{"formula": "antifluorite Be₂Si", "xc": "r²SCAN", "enthalpy of formation [eV atom⁻¹]": 0.25}
{"formula": "Y2Al2I", "sg": "P63/mmc", "xc": "r²SCAN+rVV10", "theoretical density [g/cm^3]": 4.63, "decomposition energy (negative if stable) [meV atom⁻¹]": 46, "atomisation energy per atom [eV atom⁻¹]": 4.30, "DOS at E_F [per eV per atom]": 0.34}